Task: estimate the r²SCAN with HSE06 band edges result for CuGaOS (P2_1/c).
Answer: p type limit above valence band -0.38 eV and n type limit below conduction band 0.49 eV

Task: estimate the r²SCAN+U result for ZnMn3O7 (R-3).
Answer: energy of formation -1.82 eV/atom